First-principles data

Within r²SCAN+rVV10, the band of the O-H stretch of OH bonded to Si (one mode per cell) at the reacting site before the step In-O-H* + HfCl4 → In-O-HfCl3* + HCl (earlier: InMe3 binds at O-H and loses Me as CH4, then H2O replaces the grafted group's Me with OH, releasing CH4 (twice)) on SiO2(101) (α-cristobalite, 4.9 single silanols/nm²) (A_cell = 1.6 nm²) is found to have a mean bond length ⟨r⟩ of the stretching bonds of 0.962 Å and an interatomic force constant along the bond axis, from the Cartesian Hessian of 49.7 eV/Å².
Within DFT-PBEsol, the band of the antisymmetric C-H stretch of CH3 bonded to C (2 modes per cell) at the reacting site after the step Si-H* + Ru(EtCp)(dmpd) → Si-Ru(EtCp)* + Hdmpd (dmpd = 2,4-dimethylpentadienyl) on (2×1)-reconstructed Si(100) surface with each dimer atom capped by a single H (A_cell = 1.2 nm²) (remark: the product may have lower forms) is found to have a mean bond length ⟨r⟩ of the stretching bonds of 1.103 Å.
The band of the C-O stretch of CO bonded to Ru (mixed with the C-O stretch of CO bonded to W; one mode per cell) at the reacting site after the step W(CO)6 → W(CO)5* + CO* on bare Ru(0001) (1.0 nm² cell) was studied in DFT-PBEsol (remark: the product may have lower forms), where its mean bond length ⟨r⟩ of the stretching bonds equals 1.159 Å.
Within DFT-PBEsol, the band of the Ga-O stretch of OH bonded to Ga and Hf (one mode per cell) at the reacting site after the step O-H* + HfCl4 → O-HfCl3* + HCl on amorphous InGaZnO4 with 6.9 OH per nm² (1.2 nm² cell) (remark: one small patch, and a learned potential made the glass; the product may have lower forms) is found to have a mean bond length ⟨r⟩ of the stretching bonds of 1.923 Å.
Within HSE06-D3(BJ), the band of the Si-N stretch of NH2 bonded to Si (2 modes per cell) at the reacting site before the step N-H* + SiMe3(NMe2) → N-SiMe3* + HNMe2 on β-Si3N4(10-10) with 4.5 NH2 and 4.5 NH per nm² (1.3 nm² cell) is found to have a mean bond length ⟨r⟩ of the stretching bonds of 1.727 Å.
The band of the symmetric N-C stretch of CH3 bonded to N (one mode per cell) at the reacting site before the step NMe2* + H* → HNMe2 (earlier: HNMe2 dissociates at a bond to H) on bare Mo(110) (1.1 nm² cell) was studied in DFT-PBEsol, where its mean bond length ⟨r⟩ of the stretching bonds equals 1.463 Å.